First-principles data

1. tetragonal MgZnSe<sub>2</sub> (space group P-4m2), carbon dopant on a magnesium site (C<sub>Mg</sub>), ordered compound, μ<sub>i</sub> set to the pure elements: rev-vdW-DF2 with HSE06 band edges (remark: not checked against measurements) formation energy with Fermi level in mid gap 7.14 eV, most stable charge with Fermi level in mid gap 0.00 e
2. a-Si<sub>2</sub>N<sub>2</sub>O slab carrying 1.7 NH<sub>2</sub>, 3.4 OH and 3.4 NH per nm² of surface, etch step (*N)(*O)2Si(NH2) + HCl(g) → (*N)(*O)SiCl(NH2) + *OH (HCl breaking the Si-O back bond), at the Si atom initially bonded to two O (1.63, 1.64 Å) and two N (1.71, 1.72 Å), 1.63 Å bond cleaved, 1.18 nm² surface cell: r2SCAN+rVV10 (remark: a proton is already shared or passed in the adsorbed state; one patch of a glass that a learned potential made; one site of one small amorphous model; the surface is metastable, as it has a lower form) zero-point correction to the adsorption energy before reaction 0.13 eV
3. loss of one H atom from adsorbed CH<sub>2</sub>CHCHO to the Ni(111) surface, leaving CH<sub>2</sub>CHCO* and H*: optB88-vdW//rev-vdW-DF2 (remark: not checked against measurements) reaction energy (each species adsorbed separately) 0.08 eV
4. reaction RhF6* → RhF5* + F* on Si-terminated MnP-type RhSi(011) (axes b < a < c) precovered with 3.8 N(CH3)2 per nm², lateral cell area: 1.58 nm²: optB88-vdW//rev-vdW-DF2 (remark: the same calculation in rev-vdW-DF2 missed its lab check on clean surfaces' barriers; the layer rearranges into a higher form than its reference, and a lower one may exist) activation barrier from the adsorbed reactant 0.18 eV
5. zinc-blende GaAs (space group F-43m), Sn on Ga's site next to a vacancy of As, net spin 1 μB at charge +1 and 0 μB at charge 0, in a metastable form at charge +1: HISS (remark: one charge is never the lowest (negative U); such values missed their lab check) relaxation energy (charge +1, from the geometry of charge 0) 0.59 eV, relaxation energy (charge 0, from the geometry of charge +1) 0.64 eV
6. amorphous In-Zn-O with In:Zn = 2:1, In atom (bonded to 6 O; 2.85 Å from the defect) at interstitial H (charge +1; as a hydroxyl; nearest metals Zn at 2.4 Å, In at 2.6 Å, Zn at 2.8 Å, In at 2.9 Å and In at 2.9 Å): r2SCAN (remark: not checked against measurements; a learned potential made the glass; without the cell's charged background, about 0.2 eV higher per unit of positive charge; with the core hole its sign may differ) initial-state In 1s binding-energy shift (relative to its element's mean in the defect-free film) 0.00 eV, initial-state In 1s binding-energy shift (relative to the same atom without the defect) 0.30 eV
7. reaction [Co(C<sub>2</sub>H<sub>3</sub>O<sub>2</sub>)(H<sub>2</sub>O)<sub>5</sub>]²⁺ ⇌ [Co(C<sub>2</sub>H<sub>3</sub>O<sub>2</sub>)(OH)(H<sub>2</sub>O)<sub>4</sub>]⁺ + H⁺ in aqueous solution, ligand, in any protonation state: acetate: PBE0-D3(BJ)/SMD//B3LYP-D4 with 12 explicit outer waters (remark: the same calculation in ωB97M-V/SMD missed its lab check; the method's mean absolute error on like measurements is 2.2 log units) pKa at 25 °C 0.1
8. theta-Al2O3 (space group C2/m), F on O's site, on the O site with 3 Al neighbours at a mean 1.79 Å, net spin 1 μB at charge 0 and 0 μB at charge -1, in a metastable form at charge -1: DD-r2SCAN (remark: one charge is never the lowest (negative U); such values missed their lab check) vertical photoionization energy (electron release from charge -1) 3.46 eV, vertical emission energy if radiative (hole capture at charge -1) 5.20 eV
9. Cu (space group Fm-3m), Mg-P pair (Mg on Cu's site and P on Cu's site), 108-site supercell, 4.40 Å apart, on lattice sites 4.37 Å apart, sharing 2 host neighbours: r2SCAN (remark: this method missed its lab check on indium's pairs in Cu and Ag) binding energy (positive if they attract) 0.003 eV
10. silicon, selenium-selenium pair (Se<sub>Si</sub>–Se<sub>Si</sub>), charge +1, spin 1/2, about D3d symmetry, nucleus: Si with 3 Si at 2.32 to 2.35 Å and 1 Se at 2.40 Å, with the most spin, mean of 6 alike: HSE06 (remark: probably depends on the cell's size; sensitive to the k-mesh) net spin on the atom (in its Voronoi cell) 0.054 electrons, net s spin on the atom (in its PAW sphere) 0.002 electrons, net p spin on the atom (in its PAW sphere) 0.017 electrons, net d spin on the atom (in its PAW sphere) 0.001 electrons
11. amorphous SiO2 with 4.1 Si-CH3 per nm², O atom (bonded to C and Hf; one of 4 alike) of intact adsorbed Hf(OEt)4, coverage 0.34 per nm²: r2SCAN ΔSCF on r2SCAN+rVV10 geometries (remark: its lab check passed, but had no case like this; one small patch, and a learned potential made the glass) core-level O 1s binding energy (from the vacuum level of the adsorbate-free surface, calibrated to one measured line) 535.71 eV, core-level O 1s binding-energy shift (relative to the substrate's own line) -1.62 eV, initial-state part of the O 1s shift (relative to the substrate's own line) -1.28 eV, final-state (screening) part of the O 1s shift (relative to the substrate's own line) -0.34 eV
12. TiSi2 (space group Fddd), randomly placed F atoms on Si sites, 2.9 per 100 lattice sites, or 4% of the Si sites: PBEsol root-mean-square displacement of the atoms from their lattice sites 0.12 Å, largest principal strain against the perfect crystal at equal volume (in any cell, uncertain by up to 2 points) 0.5 %